Calculated properties

ScBC (P63/mmc) by PBE -> net magnetic moment μ 0.0 μ_B/atom
NaSrUTe3 (C2/m) by PBE -> net magnetic moment μ 0.5 μ_B/atom
KPd3Br7 (R3) by HSE06 -> calculated VBM–CBM gap 1.0 eV
LaCrO4 (P6222) by r2SCAN+U -> largest site-resolved magnetic moment 0.77 Bohr magnetons, magnetization 0.11 T, energy of the lowest non-ferromagnetic order relative to the ferromagnetic state 1 meV per magnetic atom
Ca2Mn2Ni15 (R-3m) by r2SCAN -> largest site-resolved magnetic moment 3.73 Bohr magnetons, magnetization 0.79 T, abs(P(EF)) 67 %, energy of the lowest non-ferromagnetic order relative to the ferromagnetic state 18 meV per magnetic atom
Ag3PO4 (R3c) by HSE06 -> calculated VBM–CBM gap 2.0 eV
Li2VIO7 (P-1) by r2SCAN+U -> elastic shear modulus 38 GPa, modulus of elasticity in tension 97 GPa
LiBeN (P63/mmc) by PBE -> decomposition energy (negative if stable) 37 meV per atom
CdSeO3 (Pnma) by r2SCAN -> calculated density 5.84 g/cm^3, decomposition energy (negative if stable) -57 meV per atom, atomization energy per atom 3.54 eV per atom
MoSi2-type Zr2Pd by PBE -> ΔHf -0.5 eV per atom
VP2O7 (I212121) by r2SCAN+U -> net magnetic moment μ 0.0 μ_B/atom
ZrTi2Nb (Fm-3m) by PBE -> ΔHf 0.1 eV per atom